formula  space group  case  experiment  functional  result
corundum-type V2O3  R-3c  +1.5% uniaxial strain along [0001]  unstrained V2O3 (corundum, R-3c): a = 4.949 Å, density 4.87 g/cm³ (given as specific gravity)  DFT (PBE)  unit cell dimension a 4.938 Å; lattice constant c 14.55 Å; ρ 4.862 g/cc; ⟨d$_{NN}$⟩ 1.979 Å; shortest O nearest-neighbour distance 1.979 Å; longest O bond length in the first coordination shell 2.093 Å
Rb$_2$CuNi$_3$F$_{12}$  No. 166  -  -  PBE+U  unit cell dimension a 7.179 Å; lattice constant c 18.04 Å
SnSi$_2$O$_6$  No. 5  ε$_{biax}$ = +2.4% in the (010) plane  -  DFT (PBE)  unit cell dimension a 9.580 Å; cell parameter along the b axis 4.933 Å; lattice constant c 5.900 Å; ρ 3.226 g/cc; ⟨d$_{NN}$⟩ 1.679 Å; shortest Si nearest-neighbour distance 1.642 Å
pretulite (ScPO$_4$)  -  uniaxial strain ε = +1.5% along [110]  unstrained ScPO4 (tetragonal, I41/amd): a = 6.578, c = 5.796 Å, density 3.7 g/cm³  DFT (PBEsol)  unit cell dimension a 6.607 Å; lattice constant c 5.776 Å; ρ 3.687 g/cc; ⟨d$_{NN}$⟩ 1.648 Å; shortest Sc nearest-neighbour distance 2.161 Å; longest Sc bond length in the first coordination shell 2.247 Å